Pd$_{9}$AlIn$_{2}$ (space group Immm, no. 71), under biaxial strain of +1.6% in the (001) plane
functional: PET-MAD-S 1.6 (machine-learned potential)
remark: without LO-TO splitting
highest zone-center phonon frequency: 229 cm⁻¹